DFT results

| formula | symmetry | case | experiment | functional | result |
|---|---|---|---|---|---|
| W2MoO9 (tungsten molybdenum oxide) | No. 65 | ε_[010] = -1%, uniaxial | - | HSE06@PBE | calculated band gap 1.87 eV |
| body-centered tetragonal In | - | at 3 GPa | In (A6, I4/mmm) at ambient pressure: density 7.31 g/cm³ (298 K) | DFT-PBE | density 7.431 g/cm³; mean distance to the nearest neighbour 3.282 Å; change in volume -6.748 % |